Computed values

crystal & symmetry & case & theory & remark & result \\
\hline
AlPS$_{3}$Se & P1 & Br$_{S}$ defect (site 2 of 3), 1 out of 18 & r2SCAN & - & energy of substitution 0.6 eV \\
γ-lead tetragermanate & - & neutral H$_{i}$ defect, 28-atom supercell & PBEsol & - & theoretical maximum bandgap in the neighbourhood of the Fermi energy 3.529 eV; theoretical energy gap between occupied and unoccupied states 0.000 eV \\
nickel(IV) oxide (NiO$_{2}$) & P6$_{3}$mc & ultrathin sheet, N = 3 layers & r2SCAN+D3(BJ) & doubtful: two programs disagree under rVV10 & m$_{h}$* (harmonic average over directions) 2.863 m_e \\
GeIrMgRu & F-43m & neutral Ru$_{Ir}$ defect, 32-atom supercell & r2SCAN & - & average nearest-neighbor outward relaxation at the defect site -0.023 Å; maximum host-atom displacement Δr$_{max}$ 0.037 Å \\